Calculated properties

* insertion channel of the gas-phase SiF$_{2}$ + MoOCl$_{3}$ reaction leading to MoO(SiClF$_{2}$)Cl$_{2}$: ωB97X-D3(BJ) internuclear separation of the reacting Mo–Cl bond in the first reactant 2.24 Å, MBO(Mo–Cl) for the reacting bond in the first reactant 1.09, net charge on the Mo atom in reactant 1 by Hirshfeld partitioning 0.76 e
* the gas-phase protolysis MoO2(CH3O)Cl + CH3OH → MoO2(CH3O)2 + HCl: ωB97X-D3(BJ) internuclear separation of the reacting Mo–Cl bond in the first reactant 2.26 Å, MBO(Mo–Cl) for the reacting bond in the first reactant 0.95, net charge on the Mo atom in reactant 1 by Hirshfeld partitioning 0.94 e, internuclear distance of the reacting H–O bond in the second reactant 0.96 Å, H–O Mayer bond order in the second reactant (reacting bond) 0.98
* initial complex formed between Mo(CH$_{3}$O)$_{2}$Cl$_{3}$ and CH$_{3}$OH in the gas phase before protolytic cleavage to Mo(CH$_{3}$O)$_{3}$Cl$_{2}$ and HCl, spin doublet: ωB97X-D3(BJ) d(Mo–Cl) for the bond broken by the reaction 2.43 Å, Mo-Cl Mayer bond order (bond broken by the reaction) 0.86, d(H–O) for the bond broken by the reaction 0.97 Å, H-O Mayer bond order (bond broken by the reaction) 0.91, r(Mo–O) for the bond made in the reaction 2.20 Å, Mo-O Mayer bond order (bond formed by the reaction) 0.37
* gas-phase ligand exchange between MoH$_{3}$Cl and SiH$_{4}$ to form MoH$_{4}$ and SiH$_{3}$Cl: ωB97X-D3(BJ) internuclear separation of the reacting Mo–Cl bond in the first reactant 2.23 Å, MBO(Mo–Cl) for the reacting bond in the first reactant 1.09, net charge on the Mo atom in reactant 1 by Hirshfeld partitioning 0.55 e, internuclear distance of the reacting Si–H bond in the second reactant 1.48 Å, Si–H Mayer bond order in the second reactant (reacting bond) 0.96, q$_{Hirshfeld}$(Si) in reactant 2 0.29 e
* protonolysis reaction MoCl$_{5}$(g) + PH$_{3}$(g) → Mo(PH$_{2}$)Cl$_{4}$(g) + HCl(g): ωB97X-D3(BJ) internuclear separation of the reacting Mo–Cl bond in the first reactant 2.28 Å, MBO(Mo–Cl) for the reacting bond in the first reactant 1.13, net charge on the Mo atom in reactant 1 by Hirshfeld partitioning 0.65 e, internuclear distance of the reacting H–P bond in the second reactant 1.42 Å, H–P Mayer bond order in the second reactant (reacting bond) 0.98